Simulation summary

DFT (r2SCAN) gives UIrGa5 in P4/mmm, tetragonal (uniaxial strain ∥ [100]: +1.5%) a density of states within about 0.2 eV of the Fermi level of 0.427 states/eV per atom, an energy relative to the unstrained cell of 2.621 meV/atom and a uniaxial stress, positive in tension of 3.111 GPa. TM predicts that RhPtAgAl in F-43m, cubic (at p = 15 GPa) has a density of states within about 0.2 eV of the Fermi level of 0.564 states/eV per atom and a mean Fermi velocity of 4.511 10⁵ m/s. HISS gives Ni3AgSn2Sb in Cm, monoclinic (+3% (100) biaxial strain, out-of-plane dimension fixed) a density of states within about 0.2 eV of the Fermi level of 0.281 states/eV per atom, an energy relative to the unstrained cell of 22.69 meV/atom and a mean in-plane stress, positive in tension of 6.598 GPa. DFT (PBEsol) gives Gd2Pd6In in P-3m1, trigonal (uniaxially strained by +1.5% along [0001], zero transverse strain) (remark: doubtful) a density of states within about 0.2 eV of the Fermi level of 0.383 states/eV per atom. HISS gives UNi4Al in F-43m, cubic a density of states within about 0.2 eV of the Fermi level of 0.582 states/eV per atom. r²SCAN+D3(BJ) gives TaTi2Se4Te2 in P3m1, trigonal (-2% isotropic strain within the (0001) plane) (remark: doubtful: the average over energy may be far from the value at the Fermi level itself, and can even change the other way) a density of states within about 0.2 eV of the Fermi level of 0.707 states/eV per atom. rev-vdW-DF2 gives TaWMoS6 in Cm, monoclinic (-1% isotropic strain within the (001) plane) a density of states within about 0.2 eV of the Fermi level of 0.331 states/eV per atom, an energy relative to the unstrained cell of 1.898 meV/atom and a mean in-plane stress, positive in tension of -1.518 GPa. DFT-LDA gives Nb2Ru3IrCo2 in Pmm2, orthorhombic (at p = 15 GPa) a density of states within about 0.2 eV of the Fermi level of 0.938 states/eV per atom.